Computed values

crystal	case	theory	remark	log₁₀ of the reaction probability per gas-surface collision at 300 °C, without blocking by the layer
reaction Rh(acac)(cod)* → Rh(cyclo[CH2CH2CHCHCH2CHCHCH])(acac)* + H* on Rh(211) precovered with 11.2 H per nm²	1.78 nm² cell, acac: acetylacetonate, cod: 1,5-cyclooctadiene	harmonic transition-state theory on rev-vdW-DF2	this method missed its lab check on clean surfaces' barriers; any barrier to entering the layer is left out; may be too fast, as any rise to the separated fragments isn't counted	0.0
Ru(acac)3* ⟶ Ru(CH3C(O)CHC(CH2)O)(acac)2* + H* over Ru(10-15) at a precoverage of 5.9 CO nm⁻²	1.69 nm² cell, acac: acetylacetonate	harmonic transition-state theory on optB88-vdW//rev-vdW-DF2	the same calculation in rev-vdW-DF2 missed its lab check on clean surfaces' barriers; any barrier to entering the layer is left out; may be too fast, as any rise to the separated fragments isn't counted	0.0